First-principles data

formula & system & method & remark & result \\
\hline
gas-phase dissociative ionization e⁻ + Sc(SiMe3)Cl2 → ScCl2⁺ + SiMe3 + 2 e⁻ & - & PBE0-D3(BJ)//ωB97X-D3(BJ) & not checked against measurements & thermochemical threshold E$_{th}$(0 K) 9.32 eV \\
aqueous cleavage of the Si-C bond of Si(OH)3-C≡CH (a cluster model of a low-k film, as made or after a plasma) by HF2⁻ & 3 extra explicit H2O, [etchant] = 1 M, associative pathway & LC-ωPBE-D3(BJ)/SMD//B3LYP-D4 & this method missed its lab check; B3LYP-D4 and ωB97M-V disagree, so the saddle may be misplaced & ΔG‡(25 °C, largest rise from reactants or any earlier minimum) 70.3 kJ/mol; lg(k/s⁻¹) per bond from Eyring theory at 25 °C and c(etchant) = 1 mol/L 0.5 \\
monoclinic (P21/c) ZrO2 with Al on 6.25% of the cation sites and Ta on 6.25% of the cation sites & clamped to the polar phase's (001) plane at -2% biaxial strain, in its own lowest orientation, one quasi-random Zr28Al2Ta2O64 cell & HSE06 on r²SCAN+rVV10 geometries & not checked against measurements & calculated E$_{g}$ (counting any defect levels) 5.07 eV \\
monoclinic hafnia & silicon dopant on a hafnium site adjacent to a carbon dopant on an oxygen site, most stable configuration of each charge state & r2SCAN meta-GGA & not checked against measurements & relaxation volume ΔV$_{rel}$ of the -2 charge state, Fermi energy at the valence band edge 7.6 Å3; defect relaxation volume in charge state -2 at E$_{F}$ = E$_{CBM}$ 5.9 Å3; gradient of formation energy against tensile biaxial strain, (001) plane, charge -2, p-type limit (E$_{F}$ at VBM) -54 meV/%; strain sensitivity of the charged-state formation energy at the VBM, q = -2, uniaxial tensile stress along [100], signed per unit tensile strain -186 meV/% \\
bare W(110) versus amorphous Si3N4 with 4.3 NH2 and 4.3 NH per nm² & initial uptake of dichlorobis(cyclopentadienyl)hafnium after the inhibitor acetylacetone (enol) (100 Pa; a full layer wherever it stays), precursor at 10 Pa & transition-state theory on r²SCAN+rVV10 (no better than guessing on published processes) & this method missed its lab check on sticking probabilities; first steps on ideal surfaces, not a film's selectivity; one patch of a glass that a learned potential made; the limits are for a further step that takes 1 s or no time; the reference surface relaxed to a lower form; the slab has a lower form; this approach missed its lab check on selectivity; uptake on W(110) may be too high & lower bound on log10(r$_{uptake}$ on W(110) / r$_{uptake}$ on Si$_{3}$N$_{4}$) at 150 °C -8.4; lower bound on log10(r$_{uptake}$ on W(110) / r$_{uptake}$ on Si$_{3}$N$_{4}$) at 250 °C -9.9; lower bound on log10(r$_{uptake}$ on W(110) / r$_{uptake}$ on Si$_{3}$N$_{4}$) at 350 °C -10.6; upper end of the range of log10(rate on W(110) / rate on Si$_{3}$N$_{4}$) for uptake at 150 °C 2.7; upper end of the range of log10(rate on W(110) / rate on Si$_{3}$N$_{4}$) for uptake at 250 °C 1.7; upper end of the range of log10(rate on W(110) / rate on Si$_{3}$N$_{4}$) for uptake at 350 °C 1.2 \\
asymmetric ($\bar{6}$ 6 7)/($\bar{7}$ 7 5) boundary in a 12.7° [110] tilt bicrystal of CsCl-type RuAl & - & r2SCAN meta-GGA & not checked against measurements & excess energy of the grain boundary per unit area 1.38 J m-2 \\
gaseous SeO2(OH) & name: hydroxodioxoselenium & ωB97M-V//ωB97X-D3(BJ) & - & ΔE$_{relax}$ (anion, neutral geometry → anion geometry) -0.50 eV \\
adsorbed Al atom on Al-terminated RhAl(210) (CsCl structure) & ideal surface with the energetically preferred termination & DFT (PBEsol) & the same calculation in r2SCAN missed its lab check on pure metals' adatoms & migration energy E$_{m}$ for motion along [001] 0.20 eV; E$_{a}$ of diffusion ∥ [001], formation energy included, stoichiometric crystal at 300 °C 1.54 eV; migration energy barrier transverse to [001] 1.11 eV; activation energy for diffusion perpendicular to [001] (formation + migration), stoichiometric crystal at 300 °C 2.44 eV \\
initially clean InP(110) after adsorption of 12.2 F atoms per nm² & 1.47 nm² supercell & r²SCAN+rVV10 & a rebuilt layer, which a real surface needn't reach & average Bader charge, before surface modification, on surface In atoms that receive 2 added F 0.90 e; post-modification mean Bader charge of surface In bound to 2 added F 1.36 e; mean interatomic distance, prior to modification, along the In–P back bonds that stay intact, for surface In binding 2 added F 2.544 Å; avg. In-P back bond length, modified surface, intact bonds, surface In with 2 added F 2.546 Å \\
polar orthorhombic (Pca21) ZrO2 with Al on 12.5% of the cation sites and Ta on 12.5% of the cation sites & stress-free, one quasi-random Zr24Al4Ta4O64 cell, single domain, axis 1 the long one and 3 along the polarization as counted from fluorite & r²SCAN+rVV10 & not checked against measurements & stiffness coefficient C11 243 GPa; stiffness coefficient C22 360 GPa; stiffness coefficient C33 351 GPa; stiffness coefficient C23 122 GPa; stiffness coefficient C13 59 GPa; stiffness coefficient C12 95 GPa \\
tetragonal (P42/nmc) Hf0.5Zr0.5O2 with Sc on 3.12% of the cation sites and Ta on 3.12% of the cation sites & stress-free, one quasi-random Hf15Zr15ScTaO64 cell & r²SCAN+rVV10 & - & average Bader charge of Sc 2.14 e; average Bader charge of Hf 2.74 e; average Bader charge of Zr 2.70 e; average Bader charge of Ta 3.01 e; average Bader charge of O -1.36 e \\
perovskite CaTiO$_{3}$ with 1 Y_Ti and 1 Nb_Ti substitutions in 8 formula units & stress-free P1 cell, most stable ordering found, pseudocubic frame with a ≤ b ≤ c & r²SCAN+rVV10 & not checked against measurements & a 3.860 Å; cell length b 3.868 Å; lattice parameter c 3.884 Å; unit-cell volume per formula unit (V/Z) 57.96 Å3; average inter-octahedral bond angle at the shared anions 150.6 °; max. cell-angle deviation from 90° 1.4 ° \\
disordered RuO$_{2}$ layer on Ru(0001), with 3.8 OH per nm² (a model of ruthenium's native oxide) & reaction Ru(tmm)(CO)3 → Ru(tmm)(CO)2* + CO (Ru(tmm)(CO)3 = tricarbonyl(trimethylenemethane)ruthenium) at a full inhibitor layer of bis(dimethylamino)dimethylsilane (bound by SiMe2(NMe2)2 + H* → SiC4H12N* + C2H7N; 1.9 per nm²), less one molecule per cell,, A = 1.57 nm², P = 10 Pa & transition-state theory on optB88-vdW//r²SCAN+rVV10 & not checked against measurements; an unconfirmed saddle; its electronic state is in doubt; one patch of a glass that a learned potential made; with estimated vibrations & log10 of the site-normalised net rate (s⁻¹) at 150 °C, parallel reactions not considered -8.0; log10 of the site-normalised net rate (s⁻¹) at 250 °C, parallel reactions not considered -6.7; log10 of the site-normalised net rate (s⁻¹) at 350 °C, parallel reactions not considered -5.8 \\
cleavage of the WHF$_{4}$–F bond in gas-phase WHF$_{5}$ & - & CCSD(T)//ωB97X-D3(BJ) & not checked against measurements & ΔE$_{diss}$(0 K) 4.27 eV \\
solid Zr(C17H29)(C7H7) (C17H29 has SMILES CC(C)c1c[c-](C(C)C)c(C(C)C)c1C(C)C, C7H7 has SMILES C1=CC=C[CH-]C=C1) & molecular crystal, space group P21/c, Z = 4 in the primitive cell & PBE0-D4//rev-vdW-DF2 & the same calculation in rev-vdW-DF2 missed its lab check on differences between like compounds & E$_{sub}$ (no ZPE or thermal corrections) 110.1 kJ/mol; ΔH$_{sub}$(298 K) estimated as ΔE$_{static}$ − 2RT 105.1 kJ/mol; ΔE$_{disp}$ (D4 part of the static sublimation energy) 125.9 kJ/mol \\
Si(100)-(2×1), with one OH and one H on each dimer, and every OH on the same side of the row versus amorphous SiO2 with 4.1 OH per nm² & initial uptake of HfCl4 with no inhibitor, precursor pressure at the surface 10 Pa & transition-state theory on r²SCAN+rVV10 (no better than guessing on published processes) & this method missed its lab check on sticking probabilities; first steps on ideal surfaces, not a film's selectivity; one patch of a glass that a learned potential made; the slab has a lower form; this approach missed its lab check on selectivity & log10 of the uptake rate on hydroxylated Si over that on SiO2 (150 °C) 0.0; log10 of the uptake rate on hydroxylated Si over that on SiO2 (250 °C) -0.1; log10 of the uptake rate on hydroxylated Si over that on SiO2 (350 °C) -0.6 \\